First-principles data

Within rev-vdW-DF2 on r2SCAN+rVV10 geometries, one H2O molecule in amorphous Al2SiO5 (at one cell's lowest site, centred 2.35 Å from the nearest atom of the undisturbed glass, closest contact H to O 1.55 Å) (remark: not checked against measurements; a learned potential made the glass; for the intact gas, which may also react with the glass) is found to have a solution energy (from the free gas, negative if bound) of -1.07 eV.

Within rev-vdW-DF2 on r2SCAN+rVV10 geometries, one N2 molecule in amorphous silicon oxycarbide with 9% C and no H (modelled as Si42C10O64) (at one cell's lowest site, centred 3.27 Å from the nearest atom of the undisturbed glass, closest contact N to O 3.07 Å) (remark: not checked against measurements; the glass is a bond-switching model; for the intact gas, which may also react with the glass) is found to have a solution energy (from the free gas, negative if bound) of -0.28 eV.

One Ar atom in Si27C18O45H54 supercell representing low-k OSG (SiCOH) with 2 terminal methyls per 3 Si (at the minimum-energy site of one simulation cell, centre 2.81 Å from the closest atom of the guest-free glass, closest contact Ar···H = 2.90 Å) was studied in PBE0-D3(BJ) on r2SCAN+rVV10 geometries (remark: not checked against measurements; the glass is a bond-switching model), where its solution energy (from the free gas, negative if bound) equals -0.17 eV.

interstitial Na in amorphous TaC (relaxation started from the biggest holes in the network, averaged over sites) was studied in DFT (r2SCAN) (remark: not checked against measurements; a learned potential made the glass; the glass settled further at some sites), where its solution energy (against bulk Na) equals 0.62 eV.

Within RPBE on rescaled r2SCAN geometries, one nitrogen atom captured by a single vacancy in Mo (Im-3m, No. 229) (N coordination: 5 Mo, incl. E_f(vacancy), N source: NH3, H2 released) (remark: not checked against measurements) is found to have a solution energy (without zero-point energy) of 2.70 eV and a solution energy (with zero-point energy from r2SCAN) of 2.29 eV.

Within DFT (r2SCAN), an Ga-atom interstitial in amorphous SiCN:H film material with hydrogen concentration of 39 at.% (charge +2, Fermi level at the gap centre, ⟨lowest-energy site⟩ averaged over the simulation cells) (remark: not checked against measurements; the glass is a bond-switching model; charge or spin leaves the guest in some cells) is found to have a solution energy (against bulk Ga) of 4.00 eV and a solution energy (against a free Ga atom) of 1.16 eV.

An Ag_{Ti} center in Ti2N (P4_2/mnm, No. 136) (rich limits from the elemental reference phases or the onset of spontaneous vacancy formation, neglecting secondary compound phases) was studied in optB86b-vdW on r2SCAN geometries (remark: not checked against measurements), where its solution energy (Ti-rich, Ag from bulk Ag) equals 4.12 eV and its solution energy (N-rich, Ag from bulk Ag) equals 1.94 eV.

F bound to the Al vacancy in Al2Au (Fm-3m, No. 225) (F neighboring 1 Al, incl. Al vacancy formation, μ_F from F2(g), μ_Al from pure Al) was studied in PBEsol on rescaled r2SCAN geometries (remark: not checked against measurements; it has a very soft mode at the vacancy, so its vibrations are rough), where its solution energy (with zero-point energy from r2SCAN) equals -0.59 eV.